| compound | symmetry | system | functional | remark | surface formation energy [J m⁻²] |
|---|---|---|---|---|---|
| Ba2Ni5Ge4 | C2/m | (100) surface, 16.2 Å film | WC | doubtful: it includes the strain energy of another functional's geometry | 1.20 |